Simulation summary

Sc2IrNi3 (R-3m), La substituting for Sc, 1 in 8 by r2SCAN meta-GGA => density of states N(E) averaged over approximately E_F ± 0.4 eV 0.799 states/eV per atom
CdZn5SeTe5 (P3m1), neutral Se-on-Te antisite (site 3 of 5), 36-atom cell, from the pure elements by HSE06 hybrid DFT (remark: doubtful: it includes the strain energy of another functional's geometry) => E_form -0.42 eV
Ga₇P₆As (No. 160), Ge-on-Ga substitution (Ge_{Ga}) (site 6 of 7), substitution level 1/21 by HSE06 hybrid DFT => calculated maximum gap around the Fermi energy 1.466 eV, calculated HOMO-LUMO gap 0.000 eV
Ta₄CN (No. 12), (010) slab, d_slab = 4.6 Å by r2SCAN+D3(BJ) => density of states N(E) averaged over approximately E_F ± 0.2 eV 0.613 states/eV per atom
Al₈Ru₃CoTa₂Ti₂ (No. 42) by DFT (PBEsol) => calculated band gap 0.00 eV
CoZrHf₂ (No. 36) by HSE12s => volume per atom 19.7 A^3/atom
TiSbSe₄ (No. 12), two-dimensional (2D) nanosheet, 3L by DFT-LDA => work function φ 5.84 eV
BiAsSe₃, neutral Se monovacancy (V_{Se}) (next to 3 Bi) in a sheet, vs. pure elements, 45 atoms/cell by DFT-LDA (remark: doubtful: it includes the strain energy of another functional's geometry) => E_form 0.99 eV